1. monoclinic ScMn₃P₃ in P2₁/m, #11: r²SCAN+rVV10 formation energy from the elements -0.86 eV per atom
2. Nd2NiPtO6 in P21/c: r2SCAN formation energy from the elements -2.34 eV per atom
3. rutile MoO2 in P42/mnm: HSE06 formation energy from the elements -1.85 eV per atom; vs experiment: formation enthalpy = -1.879 eV/atom (tetragonal, TiO2 type, 298 K)
4. orthorhombic Cd₆TeSe₅ in Pmm2, #25: r²SCAN+rVV10 formation energy from the elements -0.69 eV per atom
5. Co3O2(TeO3) in P1: r²SCAN+U+rVV10 formation energy from the elements -1.17 eV per atom
6. hexagonal Zr₂Be₂SiB in P6̄2m, #189: r2SCAN formation energy from the elements -0.68 eV per atom
7. orthorhombic V₂O₅ in Imm2, #44: r2SCAN formation energy from the elements -2.48 eV per atom; vs experiment: V2O5 (Pmmn): formation enthalpy = -2.31 eV/atom (298 K)
8. tetragonal MnCoIr₂ in P4/mmm, #123: r2SCAN formation energy from the elements -0.22 eV per atom
9. cubic Nb₃Zn in Pm3̄n, #223: r2SCAN formation energy from the elements -0.02 eV per atom
10. monoclinic BiAuHfTe₄ in Cc, #9: r²SCAN+rVV10 formation energy from the elements -0.46 eV per atom
11. tetragonal Mn₄CoSiB₂ in I4/mcm, #140: r2SCAN formation energy from the elements -0.39 eV per atom
12. orthorhombic Ti₂RhCu₂Ge₂Si₂ in Cmce, #64: r2SCAN formation energy from the elements -0.31 eV per atom
13. monoclinic Ge₂S₄F in C2/c, #15: r²SCAN+rVV10 formation energy from the elements -0.72 eV per atom
14. CrO(PO4) in P4/n: r²SCAN+U formation energy from the elements -2.09 eV per atom
15. orthorhombic CsMn₄AsS₃ in Cmcm, #63: HSE06 formation energy from the elements -1.05 eV per atom
16. orthorhombic Mn₂ZnSi₃ in Amm2, #38: r2SCAN formation energy from the elements -0.10 eV per atom
17. orthorhombic GeTcO₄ in Cmmm, #65: r2SCAN formation energy from the elements -1.71 eV per atom
18. O'3-NaNiO₂ in C2/m, #12: r2SCAN formation energy from the elements -1.40 eV per atom
19. cubic Hf₇VPd₈InSn₇ in F4̄3m, #216: r2SCAN formation energy from the elements -0.66 eV per atom
20. PdSiS3 in Pbam: rev-vdW-DF2 formation energy from the elements -0.55 eV per atom
21. monoclinic Bi₂CoSnO₆ in P2₁, #4: r²SCAN+U+rVV10 formation energy from the elements -1.50 eV per atom
22. Ca3MnC in Pmmm: r2SCAN formation energy from the elements -0.01 eV per atom
23. tetragonal ScSi₂O₆ in I4/mcm, #140: r2SCAN formation energy from the elements -2.78 eV per atom
24. tetragonal Mn₂FeAl₂ in I4/mmm, #139: r2SCAN formation energy from the elements -0.21 eV per atom